DFT results

formula  space group  functional  result
C6H13HgNO2Se  P21  r²SCAN+rVV10  modulus of the mercury nuclear quadrupole coupling e²Qq/h 761 MHz; highest pure quadrupole resonance frequency of mercury 381 MHz
rhombohedral Ba₂CoIr intermetallic  R3m  r²SCAN+rVV10  modulus of the iridium nuclear quadrupole coupling e²Qq/h 205 MHz; highest pure quadrupole resonance frequency of iridium 102 MHz
tetragonal sodium mercury fluoride Na₂HgF₄  I4₁/amd  r2SCAN  modulus of the mercury nuclear quadrupole coupling e²Qq/h 257 MHz; highest pure quadrupole resonance frequency of mercury 128 MHz
orthorhombic ScNiRhIr intermetallic  Pmmm  r2SCAN  modulus of the iridium nuclear quadrupole coupling e²Qq/h 259 MHz; highest pure quadrupole resonance frequency of iridium 131 MHz